{"formula": "monoclinic In2Ga2S5Se", "sg": "C2", "case": "-3% uniaxial strain along [100]", "xc": "PBEsol", "wavenumber of the lowest-lying optical phonon at the Brillouin zone centre (negative if imaginary) [1/cm]": 55.95}
{"formula": "cubic Zr2MoAu", "sg": "Fm-3m", "case": "+3% biaxial strain in the (001) plane, other dimensions held", "xc": "r2SCAN", "wavenumber of the lowest-lying optical phonon at the Brillouin zone centre (negative if imaginary) [1/cm]": 105.7}
{"formula": "rhombohedral CdAlSbSe", "sg": "R3m", "xc": "optB88-vdW", "wavenumber of the lowest-lying optical phonon at the Brillouin zone centre (negative if imaginary) [1/cm]": 42.42}
{"formula": "tetragonal LaRh2B2C", "sg": "I4/mmm", "xc": "r2SCAN", "wavenumber of the lowest-lying optical phonon at the Brillouin zone centre (negative if imaginary) [1/cm]": 105.4}
{"formula": "tetragonal Mg3IrAu2", "sg": "P4/mmm", "xc": "PBEsol", "wavenumber of the lowest-lying optical phonon at the Brillouin zone centre (negative if imaginary) [1/cm]": 61.38}
{"formula": "Rh2ZnB2", "sg": "I4/mmm", "xc": "PBEsol", "wavenumber of the lowest-lying optical phonon at the Brillouin zone centre (negative if imaginary) [1/cm]": 167.2, "phonon resistivity ρph perpendicular to c at T = 300 K [micro-ohm cm]": 8.649, "phonon contribution to the c-axis resistivity at 300 K [micro-ohm cm]": 47.61, "λ": 0.164, "average distance an electron travels between collisions at 300 K [nm]": 20.23}
{"formula": "CaHfN2", "sg": "I-42d", "xc": "MACE-MPA-0+D3(BJ) (machine-learned potential)", "remark": "doubtful: it relaxed to a cell whose proportions differ from the given one's by over 8%", "wavenumber of the lowest-lying optical phonon at the Brillouin zone centre (negative if imaginary) [1/cm]": 145.0}
{"formula": "cubic Ta2CrRu", "sg": "Fm-3m", "xc": "HSE06", "wavenumber of the lowest-lying optical phonon at the Brillouin zone centre (negative if imaginary) [1/cm]": 172.1}
{"formula": "NiAs-type scandium monotelluride", "xc": "LDA", "wavenumber of the lowest-lying optical phonon at the Brillouin zone centre (negative if imaginary) [1/cm]": 123.8}
{"formula": "cubic MgYRh4", "sg": "F-43m", "xc": "PET-OMAD-S (machine-learned potential)", "wavenumber of the lowest-lying optical phonon at the Brillouin zone centre (negative if imaginary) [1/cm]": 48.45}
{"formula": "WGa", "sg": "Cmcm", "xc": "PET-MAD-S 1.6 (machine-learned potential)", "wavenumber of the lowest-lying optical phonon at the Brillouin zone centre (negative if imaginary) [1/cm]": -67.49}
{"formula": "rhombohedral LaF2Cl", "sg": "R-3m", "xc": "PBEsol+D3", "wavenumber of the lowest-lying optical phonon at the Brillouin zone centre (negative if imaginary) [1/cm]": 56.67}
{"formula": "trigonal HfNb2Si2C5", "sg": "P3m1", "xc": "SevenNet-0 (machine-learned potential)", "wavenumber of the lowest-lying optical phonon at the Brillouin zone centre (negative if imaginary) [1/cm]": 41.35}
{"formula": "cubic CrSnO4", "sg": "P213", "case": "on the lattice of WSnO4", "xc": "PBEsol", "wavenumber of the lowest-lying optical phonon at the Brillouin zone centre (negative if imaginary) [1/cm]": 37.14}
{"formula": "tetragonal Sr4SnTe5", "sg": "I4/mmm", "case": "+1.5% uniaxial strain along [001]", "xc": "r2SCAN", "wavenumber of the lowest-lying optical phonon at the Brillouin zone centre (negative if imaginary) [1/cm]": -75.59}
{"formula": "tetragonal LaPt2Au", "sg": "P4/mmm", "xc": "HSE06", "wavenumber of the lowest-lying optical phonon at the Brillouin zone centre (negative if imaginary) [1/cm]": 74.25}
{"formula": "cubic NaSrHgBi", "sg": "F-43m", "xc": "SevenNet-0 (machine-learned potential)", "wavenumber of the lowest-lying optical phonon at the Brillouin zone centre (negative if imaginary) [1/cm]": 37.46}
{"formula": "tetragonal Ti3Cu4", "sg": "I4/mmm", "case": "+1% biaxial strain in the (001) plane", "xc": "EAM (force field)", "wavenumber of the lowest-lying optical phonon at the Brillouin zone centre (negative if imaginary) [1/cm]": 98.99}
{"formula": "rhombohedral CdZn3Si2O8", "sg": "R-3m", "xc": "r2SCAN", "wavenumber of the lowest-lying optical phonon at the Brillouin zone centre (negative if imaginary) [1/cm]": 74.12, "orientation-averaged phonon thermal conductivity at 300 K [W/(m K)]": 4.136, "lattice contribution to the thermal conductivity normal to the c axis at 300 K [W/(m K)]": 4.331, "c-axis lattice thermal conductivity at 300 K [W/(m K)]": 3.745, "average lattice thermal conductivity of the isotopically pure crystal at 300 K [W/(m K)]": 4.177}
{"formula": "rhombohedral Cd5SSe4", "sg": "R3m", "xc": "r2SCAN", "wavenumber of the lowest-lying optical phonon at the Brillouin zone centre (negative if imaginary) [1/cm]": 24.45}
{"formula": "cubic Fr2PdH6", "sg": "Fm-3m", "case": "at 2 GPa", "xc": "PBEsol", "wavenumber of the lowest-lying optical phonon at the Brillouin zone centre (negative if imaginary) [1/cm]": 52.18, "⟨ε∞⟩": 3.275, "directionally averaged long-wavelength refractive index": 1.810, "birefringence Δn (ne − no)": 0.000}
{"formula": "Rh2PtNiAl4", "sg": "R-3m", "case": "+1.5% shear strain between [1-100] and [0001]", "xc": "PBEsol", "wavenumber of the lowest-lying optical phonon at the Brillouin zone centre (negative if imaginary) [1/cm]": 97.09}
{"formula": "alpha-titanium", "case": "+1.2% biaxial strain in the (10-10) plane", "xc": "r2SCAN", "wavenumber of the lowest-lying optical phonon at the Brillouin zone centre (negative if imaginary) [1/cm]": 144.0}
{"formula": "LiCdSeI", "sg": "R3m", "xc": "PET-OMat-S (machine-learned potential)", "wavenumber of the lowest-lying optical phonon at the Brillouin zone centre (negative if imaginary) [1/cm]": 31.69}